{"formula": "SiGe₅N₈", "sg": "Pm, no. 6", "case": "biaxial ε_∥ = +2.4%, (001) plane", "xc": "PBEsol", "mean biaxial stress (tension positive) [GPa]": 8.102}
{"formula": "AlGaN2", "sg": "P3m1", "xc": "LDA", "effective mass of electrons [mₑ]": 0.25}
{"formula": "Sc₃AlN₄", "sg": "C2/m, no. 12", "case": "biaxial ε_∥ = -2.4%, (001) plane", "xc": "PBEsol", "remark": "without LO-TO splitting", "highest-frequency Γ mode without LO–TO splitting [1/cm]": 696}
{"formula": "In₂Sb₂SeTe₅", "sg": "Cm, no. 8", "case": "same cell size and shape as Bi₂Sb₂SeTe₅", "xc": "PBE+D3(BJ)", "theoretical VBM–CBM gap [eV]": 0.0}
{"formula": "HfZr₃N₄", "sg": "P3̄m1, no. 164", "case": "at p = 12 GPa", "xc": "PBEsol", "density of states within about 0.4 eV of the Fermi energy [states/eV per atom]": 0.248}
{"formula": "Na₂PdAgF₆", "sg": "Fm3̄m, no. 225", "xc": "vdW-DF-cx", "cell volume per atom [A^3/atom]": 16}
{"formula": "RbCuVN₂", "sg": "P4̄m2, no. 115", "xc": "PBEsol", "magnetic moment [μB/atom]": 0.2}
{"formula": "TiMoS₄", "sg": "P6̄m2, no. 187", "xc": "GFN1-xTB (tight binding)", "remark": "doubtful: it relaxed to a cell whose proportions differ from the given one's by over 8%", "cell volume per atom [A^3/atom]": 18}
{"formula": "AgCrZrTe₄", "sg": "P2/m, no. 10", "xc": "HSEsol", "maximum local spin moment [Bohr magnetons]": 3.435}
{"formula": "Ni₄Cu₃Al₁₁", "sg": "Amm2, no. 38", "xc": "PBE", "a-axis lattice constant [Å]": 7.390, "cell length b [Å]": 8.479, "lattice parameter c [Å]": 8.216}
{"formula": "ScInN₂", "sg": "R3̄m, no. 166", "case": "biaxial ε_∥ = +1.6%, (0001) plane", "xc": "PBEsol", "cell volume per atom [A^3/atom]": 12}
{"formula": "ScGaN₂", "sg": "P3m1, no. 156", "case": "biaxial ε_∥ = +3%, (112̄0) plane", "xc": "LDA", "effective mass of electrons [mₑ]": 0.22}
{"formula": "LiNb₂O₅", "sg": "Cmmm, no. 65", "case": "uniaxial ε_[010] = +2.25%, ε_⊥ = 0", "xc": "optB88-vdW", "density of states within about 0.2 eV of the Fermi energy [states/eV per atom]": 0.233, "strain energy per atom [meV atom⁻¹]": 5.804, "applied uniaxial stress (σ > 0 for tension) [GPa]": 6.030}
{"formula": "10H-ZnS", "case": "ε_[0001] = +2.4%, uniaxial", "xc": "PBE", "mean lateral strain ε_lat [%]": -0.522}
{"formula": "Ga₄As₃Bi", "sg": "Pmm2, no. 25", "case": "biaxial ε_∥ = +1.5%, (001) plane", "xc": "r2SCAN", "cell volume per atom [A^3/atom]": 25}
{"formula": "Nb₂O₅", "sg": "Pmmn, no. 59", "xc": "r2SCAN", "total-energy difference E − E_I4/mmm [meV atom⁻¹]": -156.9}
{"formula": "SnGe", "sg": "Imm2, no. 44", "case": "biaxial ε_∥ = +1%, (001) plane", "xc": "revTPSS", "density of states within about 0.2 eV of the Fermi energy [states/eV per atom]": 0.058}
{"formula": "rock-salt NiO", "expt.": "longitudinal speed of sound = 6.58 km/s (298 K), transverse speed of sound = 3.68 km/s (293 K), Debye temperature = 595 K (NaCl-type, T -> 0 K)", "xc": "PET-MAD-S 1.6 (machine-learned potential)", "longitudinal sound velocity v_l (polycrystalline) [km s⁻¹]": 6.382, "aggregate shear-wave velocity V_S [km s⁻¹]": 2.619, "elastic-constant Debye temperature T_D [K]": 429.2}
{"formula": "Sn2AlTaO6", "sg": "P4/mmm", "xc": "SevenNet-l3i5 (machine-learned potential)", "cell volume per atom [A^3/atom]": 12}
{"formula": "Ti₃MoSi₃Ge", "sg": "Pm, no. 6", "case": "ε_[100] = -1%, uniaxial", "xc": "r2SCAN", "longest Ge–neighbour distance in the first coordination sphere [Å]": 2.914, "mean lateral strain ε_lat [%]": 0.221}
{"formula": "MnZnSb2O7", "sg": "C2", "case": "+1.6% uniaxial strain along [010]", "xc": "LDA", "maximum local spin moment [Bohr magnetons]": 4.657, "strain energy per atom [meV atom⁻¹]": 0.335, "applied uniaxial stress (σ > 0 for tension) [GPa]": 0.527}
{"formula": "TiMoSe2S2", "sg": "P-6m2", "xc": "PBE+D3(BJ)", "total density of states (TDOS) at E_F [states/eV per atom]": 0.226}
{"formula": "GaBNSb", "sg": "P3m1, no. 156", "xc": "rev-vdW-DF2", "cell volume per atom [A^3/atom]": 16}
{"formula": "AuGaCl4", "sg": "C2/m", "xc": "PBE+D3(BJ)", "remark": "doubtful", "directional harmonic mean hole mass ⟨1/m_h*⟩⁻¹ [mₑ]": 3.256}